{"formula": "Si0.5Ge0.5(100)-(2×1), with one F on each dimer atom", "case": "etch step (*Ge)SiF3 + HF(g) → *GeH + SiF4(g) (HF breaking the last Si-Ge back bond; once the site has reacted with 2 F2), at a site where one Si atom starts bonded to F at 1.56, F at 1.59, F at 1.59, Ge at 2.36 Å, 1.22 nm² cell", "xc": "r²SCAN+rVV10", "remark": "this method missed its lab check on barriers; a higher saddle may lie on the way; one random arrangement of the alloy; other bonds change too; the saddle covers only a later part of the step; the saddle covers only part of the step", "transition-state energy relative to the adsorbed products [eV]": 1.88}
{"formula": "reaction SiH2SiH2* → 2 SiH2* on Co/Si-terminated CoSi(100) precovered with 12.8 Si per nm²", "case": "A = 1.17 nm²", "xc": "optB88-vdW//rev-vdW-DF2", "remark": "not checked against measurements; the surface itself rearranges", "reaction energy at infinite separation of the adsorbed species [eV]": 0.20}
{"formula": "S at the Rh/α-Al2O3 coincidence phase boundary, (111) plane of Rh against the Al-terminated (0001) plane of α-Al2O3", "case": "area per solute 0.75 nm², supercell with 3:1 surface cells, rotation angle 30°, in-plane strains in Al2O3 of -2.2% and -2.2%", "xc": "RPBE", "remark": "not checked against measurements; an idealized interface, with no sites tried inside the Al2O3; the cell's two interfaces act on each other across the thin layer", "energy change on moving the solute from a substitutional site in bulk Rh to the most stable segregation site [eV]": -1.13}
{"formula": "h-BN-like bulk GaN (layers kept flat) with 4.17% cation-site Zn and 4.17% anion-site O substitution", "case": "fully relaxed Ga46Zn2N46O2 supercell, one special quasi-random structure", "xc": "HSE06 on r²SCAN+rVV10 geometries", "remark": "not checked against measurements", "valence band offset relative to the wurtzite phase (anion-aligned) [eV]": 0.45, "lowest unoccupied level relative to that of the wurtzite phase, aligned at the anions [eV]": 0.01}
{"formula": "H-terminated Si(100)-(2×1), one H per dimer atom", "case": "etch step (*Ge)(*Si)(*SiH)SiF + HF(g) → (*Ge)(*Si)SiF2 + *SiH2 (HF breaking the Si-Si dimer bond; Ge in place of one of the site's Si neighbours), cell area 1.18 nm²", "xc": "ωB97M-V//r²SCAN+rVV10 with a CCSD(T) cluster correction", "remark": "r2SCAN+rVV10 missed its lab check on barriers", "intrinsic activation energy (relative to the adsorbed reactant) [eV]": 1.76, "transition-state energy relative to the separated reactants [eV]": 1.41, "barrier height for the reverse reaction [eV]": 2.98}
{"formula": "the reaction cyclo[C(CH2CH3)CH2CH2CH2CH]* → cyclo[C(CH2CH3)CH2CH2CHCH]* + H* on Mo(110)", "xc": "RPBE//rev-vdW-DF2", "transition-state energy relative to the adsorbed reactant [eV]": 0.47, "apparent activation energy relative to the gas-phase reactant [eV]": 0.51}
{"formula": "gaseous MnBr(CO)5", "case": "name: bromopentacarbonylmanganese", "xc": "PBE0-D3(BJ)//ωB97X-D3(BJ)", "remark": "not checked against measurements", "adiabatic EA [eV]": 1.68, "VDE of the anion [eV]": 2.38}
{"formula": "clean Cu2O(111)", "case": "ligand transfer O* + Hacac → O-H* + acac*, which hands acac to a top Cu atom (originally bonded to 1 O), cell area 1.24 nm²", "xc": "r²SCAN+rVV10", "O-Cu distance of the newly formed bond in the product [angstrom]": 1.83, "H-O distance of the newly formed bond in the product [angstrom]": 1.11}
{"formula": "amorphous SiO2 with 4.1 OH per nm²", "case": "bis(acetylacetonato)dicarbonylruthenium adsorbed on a full inhibitor layer of acetic acid (bound by AcOH + OH* → C2H3O2* + H2O; 3.4 per nm²), 1.45 nm² cell, gas at 10 Pa", "xc": "transition-state theory on HSE06-D3(BJ)//r²SCAN+rVV10", "remark": "not checked against measurements; crowded by its periodic images; one patch of a glass that a learned potential made; the slab has a lower form; with estimated vibrations", "log10 θ_mol,eq (fractional, non-reactive) at 250 °C": -5.5}
{"formula": "clean iridium (111) surface", "case": "(dimethylamino)trimethylsilane adsorbed, supercell area of 1.02 nm²", "xc": "transition-state theory on rev-vdW-DF2//r²SCAN+rVV10", "remark": "this method missed its lab check on desorption", "Arrhenius activation energy of molecular desorption at 250 °C [eV]": 1.01, "log10 of the first-order rate constant for molecular desorption in s⁻¹ at 150 °C": 6.7, "log10 of the first-order rate constant for molecular desorption in s⁻¹ at 250 °C": 9.0, "log10 of the first-order rate constant for molecular desorption in s⁻¹ at 350 °C": 10.6, "log10 of the first-order rate constant for molecular desorption in s⁻¹ at 450 °C": 11.7}
{"formula": "single Fe adatom on a free-standing pristine InSe monolayer", "case": "saddle-point geometry for through-sheet diffusion", "xc": "r²SCAN+rVV10", "d⊥ from the sheet mid-plane [angstrom]": 1.73, "electrons lost by Fe according to Bader charge analysis [e]": 0.40, "Hirshfeld atomic spin moment, Fe [μ_B]": 2.50, "total magnetization [μ_B]": 2, "shortest Fe-Se distance [angstrom]": 2.38, "shortest Fe-In distance [angstrom]": 2.50}
{"formula": "non-crystalline Ta2O5 with 4.7 surface OH groups per square nanometer", "case": "tricarbonyl(trimethylenemethane)ruthenium adsorbed on a full inhibitor layer of bis(dimethylamino)dimethylsilane (bound by SiMe2(NMe2)2 + H* → SiC4H12N* + C2H7N; 3.1 per nm²), less one molecule per cell,, supercell area of 1.27 nm²", "xc": "r²SCAN+rVV10", "remark": "not checked against measurements; one patch of a glass that a learned potential made; the slab has a lower form", "non-dissociative adsorption energy (negative if bound) [eV]": -0.53}